r2SCAN+rVV10 run on rhombohedral Ag2SrI4 in R3m finished: density = 4.99 g/cm³, energy above competing phases = 49 meV/atom, cohesive energy = 2.95 eV/atom
r2SCAN+U run on CrWO3F3 in R3 finished: density = 5.46 g/cm³, energy above competing phases = 6 meV/atom
DFT (PBE) run on Lu2Ge3O6N2 in C2/m finished: density = 7.51 g/cm³, energy above competing phases = 126 meV/atom, cohesive energy = 5.59 eV/atom
DFT (PBE) run on cubic NbFe3Co4 in Im-3m finished: density = 8.41 g/cm³, energy above competing phases = 133 meV/atom, cohesive energy = 5.21 eV/atom, states at Fermi level = 1.00 per eV per atom
r2SCAN+rVV10 run on tetragonal GdTe2O5Cl in P4/mmm finished: density = 6.92 g/cm³, energy above competing phases = 77 meV/atom, cohesive energy = 4.62 eV/atom
r2SCAN+rVV10 run on cubic Rb2SnI6 in Fm-3m finished: density = 4.58 g/cm³, cohesive energy = 2.54 eV/atom
DFT (PBE) run on cubic GdPb3 in Pm-3m finished: density = 10.91 g/cm³, energy above competing phases = -24 meV/atom, cohesive energy = 3.47 eV/atom, states at Fermi level = 0.92 per eV per atom
DFT (r2SCAN) run on trigonal MgBe2As2 in P-3m1 finished: density = 4.02 g/cm³, energy above competing phases = -63 meV/atom
DFT (r2SCAN) run on monoclinic CaIrSiO5 in C2/c finished: density = 6.11 g/cm³, cohesive energy = 5.85 eV/atom
r2SCAN+rVV10 run on orthorhombic Na2AuSb in Cmcm finished: density = 6.03 g/cm³, energy above competing phases = -62 meV/atom, cohesive energy = 2.73 eV/atom
DFT (r2SCAN) run on NaRuIrO6 in P21/m finished: density = 6.84 g/cm³, energy above competing phases = 124 meV/atom, cohesive energy = 4.48 eV/atom, states at Fermi level = 0.16 per eV per atom
DFT (r2SCAN) run on Li3TcO5 in P-1 finished: density = 3.89 g/cm³, energy above competing phases = 36 meV/atom, cohesive energy = 4.68 eV/atom